Simulation summary

Crystal  Space group  Method  Result
Co₂Ga₂Ge  No. 164  DFT-r2SCAN  root-mean-square band velocity at E_F 4.33 10⁵ m/s; plasma frequency ω_p along a 5.12 eV; ω_p (E ∥ b) 5.12 eV; intraband plasma frequency for c-axis polarisation 3.77 eV
W₆Ni₇  No. 166  DFT-r2SCAN  root-mean-square band velocity at E_F 1.87 10⁵ m/s; plasma frequency ω_p along a 2.47 eV; ω_p (E ∥ b) 2.47 eV; intraband plasma frequency for c-axis polarisation 2.89 eV
PdAu₄In₂  No. 65  DFT-r2SCAN  root-mean-square band velocity at E_F 8.32 10⁵ m/s; plasma frequency ω_p along a 5.43 eV; ω_p (E ∥ b) 6.00 eV; intraband plasma frequency for c-axis polarisation 5.97 eV
YRu₂Al₁₀  No. 63  DFT-r2SCAN  root-mean-square band velocity at E_F 3.43 10⁵ m/s; plasma frequency ω_p along a 2.00 eV; ω_p (E ∥ b) 2.25 eV; intraband plasma frequency for c-axis polarisation 2.23 eV
fluorite-type CoSi2  Fm-3m  DFT-r2SCAN  root-mean-square band velocity at E_F 7.98 10⁵ m/s; plasma frequency ω_p along a 6.54 eV; ω_p (E ∥ b) 6.54 eV; intraband plasma frequency for c-axis polarisation 6.54 eV
NiCu₂Zn  No. 123  DFT-r2SCAN  root-mean-square band velocity at E_F 8.11 10⁵ m/s; plasma frequency ω_p along a 6.61 eV; ω_p (E ∥ b) 6.61 eV; intraband plasma frequency for c-axis polarisation 4.53 eV
AuGeTe  No. 198  DFT-r2SCAN  root-mean-square band velocity at E_F 5.11 10⁵ m/s; plasma frequency ω_p along a 3.56 eV; ω_p (E ∥ b) 3.56 eV; intraband plasma frequency for c-axis polarisation 3.56 eV
CuTlAs  No. 129  DFT-r2SCAN  root-mean-square band velocity at E_F 6.91 10⁵ m/s; plasma frequency ω_p along a 5.52 eV; ω_p (E ∥ b) 5.52 eV; intraband plasma frequency for c-axis polarisation 2.66 eV
Mg₂Ni₂Ge  No. 71  DFT-r2SCAN  root-mean-square band velocity at E_F 7.29 10⁵ m/s; plasma frequency ω_p along a 8.02 eV; ω_p (E ∥ b) 3.83 eV; intraband plasma frequency for c-axis polarisation 3.25 eV
MgAg5Al2  Fmm2  DFT-r2SCAN  root-mean-square band velocity at E_F 11.24 10⁵ m/s; plasma frequency ω_p along a 7.67 eV; ω_p (E ∥ b) 7.20 eV; intraband plasma frequency for c-axis polarisation 7.03 eV
Hf₂TiN  No. 194  DFT-r2SCAN  root-mean-square band velocity at E_F 2.90 10⁵ m/s; plasma frequency ω_p along a 3.61 eV; ω_p (E ∥ b) 3.61 eV; intraband plasma frequency for c-axis polarisation 2.93 eV
NiAs-type MnAs  -  DFT-r2SCAN  root-mean-square band velocity at E_F 6.72 10⁵ m/s; plasma frequency ω_p along a 4.95 eV; ω_p (E ∥ b) 4.95 eV; intraband plasma frequency for c-axis polarisation 5.52 eV
BaAg₈Al₄  No. 139  DFT-r2SCAN  root-mean-square band velocity at E_F 6.80 10⁵ m/s; plasma frequency ω_p along a 4.54 eV; ω_p (E ∥ b) 4.54 eV; intraband plasma frequency for c-axis polarisation 5.31 eV
Sc₄PtTe  No. 62  DFT-r2SCAN  root-mean-square band velocity at E_F 2.34 10⁵ m/s; plasma frequency ω_p along a 1.01 eV; ω_p (E ∥ b) 3.48 eV; intraband plasma frequency for c-axis polarisation 1.03 eV
PtTe  No. 166  DFT-r2SCAN  root-mean-square band velocity at E_F 8.61 10⁵ m/s; plasma frequency ω_p along a 6.73 eV; ω_p (E ∥ b) 6.73 eV; intraband plasma frequency for c-axis polarisation 5.10 eV; average plasma frequency parallel to the layers calculated with r2SCAN 6.73 eV
TaMo3  Immm  DFT-r2SCAN  root-mean-square band velocity at E_F 8.48 10⁵ m/s; plasma frequency ω_p along a 7.19 eV; ω_p (E ∥ b) 7.33 eV; intraband plasma frequency for c-axis polarisation 6.55 eV